{"formula": "bare α-Al2O3(0001)", "case": "surface Al atom (bonded to 3 O, and to C of the adsorbate; 0.4 Å above the adsorbate-free surface's top heavy atom) beside reacted GaEt3 (split into C4H10Ga (on Al and O) and C2H5 (on Al)), coverage 0.73 per nm²", "xc": "HSE06 ΔSCF on r2SCAN+rVV10 geometries", "remark": "its lab check passed, but had no case like this; its calibration, in a metal, may not carry over; other products may be lower", "core-level Al 2p3/2 binding energy (from the vacuum level of the adsorbate-free surface, calibrated to one measured line) [eV]": 78.55}
{"formula": "InP (indium phosphide)", "sg": "F-43m", "case": "in uniaxial strain normal to (110), lateral lattice held", "xc": "HSE06 on r2SCAN geometries", "remark": "not checked against measurements", "ideal strength in uniaxial strain (estimated at r2SCAN's peak strain) [GPa]": 13.9}
{"formula": "Σ = 13 (431)[-111] symmetrical tilt boundary in CsCl-type RhAl", "xc": "RPBE", "remark": "not checked against measurements", "work of separation [J/m²]": 2.33}
{"formula": "amorphous In-Ga oxide (In:Ga = 1:1)", "case": "O atom (neighbours In at 2.17 Å (which has 5 O), In at 2.17 Å (5 O), In at 2.19 Å (6 O), In at 2.31 Å (6 O)), defect-free, quenched sample 4, 1 eV broadening, energy scale calibrated to ZnO's measured peak", "xc": "r2SCAN with a full core hole", "remark": "such values missed their lab check; a learned potential made the glass", "onset of the O K-edge absorption (where the cross-section reaches 0.25 Mb) [eV]": 531.54, "centroid of the O K-edge absorption (over 528 to 548 eV) [eV]": 538.24, "peak energy of the O K-edge absorption (1st of 2 peaks) [eV]": 532.9, "peak energy of the O K-edge absorption (2nd of 2 peaks) [eV]": 539.6}
{"formula": "gaseous tetramethoxygermane (Ge(OMe)4)", "case": "Ge atom (bonded to 4 O), isolated molecule", "xc": "PBEsol ΔSCF on r2SCAN+rVV10 geometries", "remark": "a 3p hole stands in for the 3d one", "core-level Ge 3d5/2 binding energy (from the vacuum level, calibrated to one measured line) [eV]": 37.31, "core-level Ge 3d5/2 binding-energy shift (relative to Ge bonded to 4 H in gaseous GeH4) [eV]": 0.46}
{"formula": "anatase TiO2 with 6 Sn for Ti in 8 formula units", "case": "one quasi-random cell, stress-free, space group C2/m, the ideal anatase cell's axes a ≤ b, single domain at 0 K and fixed strain", "xc": "PBEsol", "remark": "the same calculation in r2SCAN+rVV10 missed its lab check", "lowest principal static permittivity": 10.8, "middle principal static permittivity": 14.7, "highest principal static permittivity": 16.0}
{"formula": "reaction Ru(Me-amd)2(CO)2* → Ru(Me-amd)(CO)2* + Me-amd* on Ru(0001)", "case": "Me-amd: N,N'-dimethylacetamidinate", "xc": "harmonic transition-state theory on optB88-vdW//rev-vdW-DF2", "remark": "the same calculation in rev-vdW-DF2 missed its lab check on barriers; DFT didn't follow the whole path", "log10 of the forward rate constant in s⁻¹ (200 °C)": 11.9, "log10 of the forward rate constant in s⁻¹ (300 °C)": 12.1, "log10 of the forward rate constant in s⁻¹ (400 °C)": 12.3, "log10 of the backward rate constant in s⁻¹ (300 °C, per site at unit coverages)": -2.3, "log10 of the reaction probability per collision from the gas (300 °C)": 0.0}
{"formula": "rhombohedral InGaZnO₄ (R3m) with Zr substituting for 11.1% of the Ga (1.4×10²¹ dopants per cm³)", "case": "crystal with Ga and Zn in separate layers, periodic array of neutral dopants, at the undoped r2SCAN lattice, no spin-orbit coupling", "xc": "r2SCAN", "remark": "not checked against measurements", "shift of the valence band edge on doping (aligned at the host's cores) [eV]": -0.054, "spectral weight kept by the valence band edge [%]": 96, "share of the valence band edge on Zr [%]": 0.2, "shift of the conduction band edge on doping (aligned at the host's cores) [eV]": 0.060, "spectral weight kept by the conduction band edge [%]": 96, "share of the conduction band edge on Zr [%]": 0.9}
{"formula": "gas-phase reaction IrO2 → Ir + O2", "xc": "optB88-vdW//PBE0-D3(BJ)", "remark": "the same calculation in ωB97M-V missed its lab check on main-group barriers; the saddle lies below the separated products", "activation enthalpy at 298 K (one step) [kJ/mol]": 442.7}
{"formula": "amorphous InZnO_x (In/Zn = 1/5)", "case": "Zn atom (bonded to 5 O; 2.81 Å from the defect) (the higher in coupling of 2 such) at interstitial H (charge +1; as a hydroxyl; nearest metals Zn at 2.4 Å, In at 2.8 Å, Zn at 2.8 Å, Zn at 2.8 Å and In at 2.9 Å)", "xc": "LAK on r2SCAN geometries", "remark": "such values missed their lab check; a learned potential made the glass; includes a lasting rearrangement of the glass", "quadrupole coupling C_Q of ⁶⁷Zn [MHz]": 11.3}
{"formula": "gas-phase dissociative electron attachment e⁻ + Ru(NMe2)2 → Ru(NMe2) + NMe2⁻", "xc": "PBE0-D3(BJ)//ωB97X-D3(BJ)", "remark": "not checked against measurements", "thermochemical threshold energy at 0 K [eV]": 2.41}
{"formula": "TiSi2-type RuAl₂", "xc": "r2SCAN+rVV10//rev-vdW-DF2", "remark": "not checked against measurements", "harmonic free energy of formation at 200 °C [eV/atom]": -0.726, "harmonic free energy of formation at 300 °C [eV/atom]": -0.720, "harmonic free energy of formation at 400 °C [eV/atom]": -0.714}
{"formula": "first reaction intermediate formed when H₃PO₄ breaks the Si-O bond of Si(OSiH₃)F₂-OSiH₃ (a model cluster for SiO₂) in water", "case": "3 further explicit waters, etchant at 1 mol/L, associative path; at this point: adduct", "xc": "B3LYP-D4/C-PCM", "Si-O distance (bond to the leaving group) [Å]": 1.675}
{"formula": "gaseous InH2(OiPr)", "case": "name: dihydrido(isopropoxo)indium", "xc": "ωB97M-V//ωB97X-D3(BJ)", "O 2p share of the orbital emptied by vertical ionization [%]": 70, "C 2p share of the orbital emptied by vertical ionization [%]": 18, "In 5p share of the orbital emptied by vertical ionization [%]": 5, "root-mean-square radius of the orbital emptied by vertical ionization [Å]": 1.4}
{"formula": "GaAs (gallium arsenide)", "sg": "F-43m", "case": "Ca_Ga at the ISF on the (111) plane, charge -1", "xc": "HSE06 on r2SCAN geometries (VASP)", "remark": "not checked against measurements; uncertain by about 0.005 eV from the potential step across the fault", "segregation energy (on the site nearest the fault plane, negative if bound, from the side of the polar fault on which the guest's energy is lower) [eV]": -0.166}
{"formula": "pristine molybdenum (110) surface", "case": "one impact of a neutral 15 eV Ar atom, incident along the normal, on a line that passes 0.87 Å from Mo at the top and 0.84 Å from Mo 2.1 Å below the top, slab at 0 K, depths below the host's highest atom, negative above it", "xc": "r2SCAN molecular dynamics", "remark": "one trajectory, not a mean", "gain in potential energy (at 1.3 fs) [eV]": -0.03, "gain in potential energy (at 8.9 fs) [eV]": -0.01, "gain in potential energy (at 16.6 fs) [eV]": 0.17, "gain in potential energy (at 24.3 fs) [eV]": 1.12, "gain in potential energy (at 32.9 fs) [eV]": 6.92, "gain in potential energy (at 37 fs) [eV]": 9.69}
{"formula": "single Mo adatom on Ta(110) with Al in a quarter of its top layer", "xc": "r2SCAN+rVV10", "remark": "not checked against measurements; the added element's arrangement is assumed", "hopping diffusion barrier in the easiest direction [eV]": 1.288, "barrier for exchange with a surface atom [eV]": 1.576}
{"formula": "pair of neutral C and Kr atoms in vacuum", "case": "lowest electronic state found, spin-unrestricted", "xc": "scalar-relativistic r2SCAN", "expectation value of S² (1.5 Å apart)": 2.02, "expectation value of S² (1.6 Å apart)": 2.02, "expectation value of S² (1.8 Å apart)": 2.01, "expectation value of S² (2 Å apart)": 2.01, "expectation value of S² (2.2 Å apart)": 2.01, "expectation value of S² (2.4 Å apart)": 2.01}
{"formula": "pristine TiN (100) facet", "case": "C atom (bonded to H and 2 C, and to Ti of the surface; one of 2 alike) of intact adsorbed benzaldehyde, coverage 0.86 per nm²", "xc": "r2SCAN ΔSCF on r2SCAN+rVV10 geometries", "remark": "its lab check passed, but had no case like this", "core-level C 1s binding energy (from the Fermi level, calibrated to one measured line) [eV]": 284.15}
{"formula": "(775)-oriented Cu surface", "sg": "Fm-3m", "case": "unreconstructed, vicinal to (111)", "xc": "RPBE on rescaled PBEsol geometries", "remark": "not checked against measurements", "surface energy [J/m2]": 1.18, "expt.": "Cu (Fm-3m): mean surface energy 1.65 J/m²"}
{"formula": "H₂O/RuAl(110) adsorption system with a bare substrate", "case": "coverage 1.00 per nm², intact", "xc": "RPBE", "remark": "the same calculation in r2SCAN+rVV10 missed its lab check", "adsorption energy (negative if bound) [eV]": -0.20}
{"formula": "wurtzite GaN", "case": "V_Ga–Fᵢ complex, charge +1, spin 3/2, about C3v symmetry, nucleus: Ga with 4 N at 1.94 to 1.96 Å, 4.71 Å from the atom with the most spin, mean of 6 alike", "xc": "HSE06", "remark": "a state with opposed spins is lower; the ground state is unsure", "quadrupole coupling eQVzz/h of ⁶⁹Ga [MHz]": 2.42, "field-gradient asymmetry η": 0.76, "net spin on the atom (in its Voronoi cell) [electrons]": 0.003, "net p spin on the atom (in its PAW sphere) [electrons]": 0.003, "net d spin on the atom (in its PAW sphere) [electrons]": 0.001}
{"formula": "amorphous In-Ga-Zn-O (In:Ga:Zn = 2:1:1)", "case": "In atom (bonded to 6 O; 3.67 Å from the defect) at an O vacancy holding one H (charge +1; as H on metal; the missing O was bonded to 2 In, 1 Ga and 1 Zn; nearest metals In at 2.1 Å, Zn at 2.2 Å, In at 2.2 Å, Ga at 2.5 Å and Zn at 3.0 Å)", "xc": "LAK on r2SCAN geometries", "remark": "such values missed their lab check, which had only other elements; a learned potential made the glass", "quadrupole coupling C_Q of ¹¹⁵In [MHz]": -257}
{"formula": "gas-phase dissociative electron attachment e⁻ + SnH3(SMe) → SnH3⁻ + SMe", "xc": "CCSD(T)//ωB97X-D3(BJ)", "remark": "not checked against measurements", "thermochemical threshold energy at 0 K [eV]": 1.03}